Computed values

Within one-shot HSE06 on r²SCAN+rVV10 orbitals and geometries, a free-standing (011) slab of nonpolar orthorhombic (Pbcn) Hf0.5Zr0.5O2 with 8 cation layers (2 H2O adsorbed on each side of the slab per 38 Å² cell, Hf and Zr on alternating planes, indexed to a 4.9 × 5.7 × 5.2 Å bulk cell) (remark: the same calculation in r2SCAN+rVV10 missed its lab check; it may have no barrier to the lower form; only metastable) is found to have a surface energy (mean of both faces, relative to the crystal and free H2O at 0 K) of 0.37 J/m2 and an energy change from the bare film (per H2O taken up, negative if favorable) of -1.467 eV.